Calculated properties

[the study of a defect (r2SCAN, against HSE06's band edges)] bismuth oxytelluride (Bi2O2Te) (No. 139), silver interstitial (Ag_i): energy of formation of the defect with the Fermi energy at the gap centre, in the growth limit that favours it = 1.54 eV, formation energy of the interstitial with the Fermi level at midgap, referenced to the pure element = 1.54 eV
[r2SCAN+rVV10] BeMg3Se4 (No. 121): bulk modulus B = 57 GPa
[DFT (r2SCAN)] ScPr2Si2 (100) surface (No. 127): E_vac − E_F = 3.33 eV
[DFT (r2SCAN)] BiTi3Te (No. 11): mass density = 7.34 g/cm3, energy relative to competing phases = 35 meV atom⁻¹, cohesion energy = 4.18 eV atom⁻¹, N(E_F) = 0.58 per eV per atom
[a hydrogen-like model (on r2SCAN's band mass)] Sn2Ag3Ge3P6 (No. 217), nitrogen interstitial (N_i) (remark: a hydrogen-like estimate): acceptor ionisation energy (E_A − E_V) = 0.02 eV, min(E_T − E_V, E_C − E_T) for the deepest defect level = 0.02 eV
[r2SCAN+U] ZnSc11W12O48 (P1): bulk modulus B = 210 GPa
[DD-r2SCANH with spin-orbit coupling] Ba2YB2O6Cl (No. 11): theoretical energy gap = 7.45 eV
[hybrid DFT (HSE06)] ThGeO4 (I41/amd): theoretical energy gap = 5.84 eV